{"formula": "Fe2Rh4ZnGa intermetallic", "sg": "P4/mmm, no. 123", "case": "(001) slab, 2 Rh termination above FeGa and, on the other side, FeZn termination above 2 Rh", "xc": "DFT-r2SCAN", "average surface formation energy [J/m2]": 2.51, "directionally averaged mean tensile surface stress f [N/m]": 2.0}
{"formula": "olivine-type sodium tetrachlorozincate (010)", "case": "a half layer of Na termination above Cl", "xc": "DFT-r2SCAN", "average surface formation energy [J/m2]": 0.25, "filled surface-state level above E_v [eV]": 0.68, "directionally averaged mean tensile surface stress f [N/m]": 0.0}
{"formula": "palladium arsenide (Pd3As)", "sg": "I-4, no. 82", "case": "(101) slab, Pd termination above Pd and PdAs and, on the other side, As termination above Pd", "xc": "DFT-r2SCAN", "average surface formation energy [J/m2]": 1.30, "directionally averaged mean tensile surface stress f [N/m]": 1.6}
{"formula": "Y5Zn4Al intermetallic", "sg": "P4/mmm, no. 123", "case": "(001) slab, Y termination above Zn, Y, Zn, Y, Zn, Y and Al and, on the other side, Zn termination above Y and Al", "xc": "DFT-r2SCAN", "average surface formation energy [J/m2]": 1.37, "directionally averaged mean tensile surface stress f [N/m]": 0.9}
{"formula": "uranium rhodium germanide (URh2Ge2)", "sg": "I4/mmm, no. 139", "case": "(101) slab, Rh termination above Ge and, on the other side, U termination above Rh", "xc": "DFT-r2SCAN", "average surface formation energy [J/m2]": 1.51, "directionally averaged mean tensile surface stress f [N/m]": 0.8}
{"formula": "RbCuCl3 (rubidium copper trichloride)", "sg": "C2/c, no. 15", "case": "(001) slab, Cl termination above Cu and, on the other side, Cl termination above Rb", "xc": "DFT-r2SCAN", "average surface formation energy [J/m2]": 0.23, "energy of the lowest unoccupied surface state below the CBM [eV]": 0.14, "directionally averaged mean tensile surface stress f [N/m]": 0.0}
{"formula": "Ca12Zn5In intermetallic", "sg": "Immm, no. 71", "case": "(101) slab, In termination above Zn and, on the other side, Zn termination above Ca", "xc": "DFT-r2SCAN", "average surface formation energy [J/m2]": 0.65, "directionally averaged mean tensile surface stress f [N/m]": 0.0}
{"formula": "cobalt aluminum germanide (Co5Al4Ge)", "sg": "P4/mmm, no. 123", "case": "(100) slab, 5 Co termination above Al4Ge and, on the other side, Al4Ge termination above 5 Co", "xc": "DFT-r2SCAN", "average surface formation energy [J/m2]": 2.51, "directionally averaged mean tensile surface stress f [N/m]": 2.4}
{"formula": "CaPtSi3", "sg": "I4mm", "case": "(001) surface, ending in Ca over Si and, on the other side, ending in Pt over 2 Si", "xc": "DFT-r2SCAN", "average surface formation energy [J/m2]": 1.42, "directionally averaged mean tensile surface stress f [N/m]": -0.2}
{"formula": "Y7ScO12", "sg": "C2/c", "case": "(110) surface, ending in YO2 over Sc2O2 and, on the other side, ending in YO3 over Y2O3", "xc": "DFT-r2SCAN", "average surface formation energy [J/m2]": 1.32, "filled surface-state level above E_v [eV]": 0.40, "energy of the lowest unoccupied surface state below the CBM [eV]": 0.69, "directionally averaged mean tensile surface stress f [N/m]": 0.2}
{"formula": "Mn3FeSi4", "sg": "R3", "case": "(01-12) surface, ending in half a plane of Si over MnSi and Mn and, on the other side, ending in half a plane of Si over Si, MnSi and Fe", "xc": "DFT-r2SCAN", "average surface formation energy [J/m2]": 1.94, "directionally averaged mean tensile surface stress f [N/m]": 0.9}
{"formula": "praseodymium aluminum germanide (Pr2AlGe6)", "sg": "C2/m, no. 12", "case": "(110) slab, 2 Ge termination above 2 Ge and, on the other side, Ge termination above Pr", "xc": "DFT-r2SCAN", "average surface formation energy [J/m2]": 0.86, "directionally averaged mean tensile surface stress f [N/m]": 1.1}
{"formula": "mercury tin selenide (HgSnSe)", "sg": "P3m1, no. 156", "case": "(0001) slab, Hg termination above Sn and, on the other side, Se termination above Sn", "xc": "r²SCAN+rVV10", "average surface formation energy [J/m2]": 0.48, "directionally averaged mean tensile surface stress f [N/m]": 1.4}
{"formula": "gadolinium yttrium oxide (Gd5Y3O12)", "sg": "I212121, no. 24", "case": "(101) slab, GdO3 termination above 2 Gd and, on the other side, GdO2 termination above Y2O", "xc": "DFT-r2SCAN", "average surface formation energy [J/m2]": 1.26, "filled surface-state level above E_v [eV]": 0.31, "energy of the lowest unoccupied surface state below the CBM [eV]": 0.61, "directionally averaged mean tensile surface stress f [N/m]": 0.3}
{"formula": "magnesium niobium oxide (MgNb3O8)", "sg": "Cm, no. 8", "case": "(001) slab, 2 O termination above NbO and, on the other side, 2 O termination above MgNbO", "xc": "DFT-r2SCAN", "average surface formation energy [J/m2]": 0.87, "directionally averaged mean tensile surface stress f [N/m]": 3.6}
{"formula": "Cu2InAlSe3S (010)", "sg": "P1, no. 1", "case": "Se termination above In and, on the other side, Cu termination above Se", "xc": "DFT-r2SCAN", "average surface formation energy [J/m2]": 0.45, "directionally averaged mean tensile surface stress f [N/m]": 0.0}